Calculated properties

* 4H-SiC [P6_3mc, #186], pair made of substitutional Mg on the Si site and a Si-on-C antisite defect, 4H polytype, charge -1, C3v symmetry, local vibrational mode: the 3rd highest of 4, 2-fold degenerate, in a phonon gap: PBEsol at r2SCAN's lattice (remark: its lab check passed, but had no case like this) harmonic vibrational frequency 664 cm^-1